Calculated properties

## VMoS3Se (space group P3m1)
DFT (LDA) results
magnetization M: 0.00 μB per atom

## Mn2Ge2Se2TeS (space group Pm)
DFT (r2SCAN) results
remark: not the ground state
magnetization M: 1.25 μB per atom

## RhCu (space group P-6m2)
DFT (r2SCAN) results
magnetization M: 0.35 μB per atom

## TiTaRuCo (space group P4mm), +2% biaxial strain in the (110) plane
DFT-PBE results
magnetization M: 0.40 μB per atom

## CuAlCr4S8 (space group F-43m), +1% isotropic strain within the (111) plane
DFT-PBEsol results
magnetization M: 0.85 μB per atom

## EuIr2In9 (space group P6/mmm)
PBE+U results
magnetization M: 0.60 μB per atom

## VNbMo2O10 (space group P4mm), +3.6% shear strain between [001] and [100]
DFT (r2SCAN) results
magnetization M: 0.01 μB per atom

## CoNi3B2 (space group Fmm2), under uniaxial strain of +1% in the [001] direction
WC results
magnetization M: 0.13 μB per atom

## Fe7Pd (space group Cmmm), +2% uniaxial strain along [100], other dimensions held
DFT (LDA) results
magnetization M: 2.20 μB per atom

## CrVCN (space group P4/mmm), lattice fixed to that of CrTiCN
LAK results
magnetization M: 0.45 μB per atom

## hexagonal iron monotelluride (space group P63/mmc), under uniaxial strain of -1% in the [0001] direction
DFT (r2SCAN) results
magnetization M: 1.05 μB per atom

## Cs2Mn3HfF12 (space group R-3m)
PBE+U results
magnetization M: 0.28 μB per atom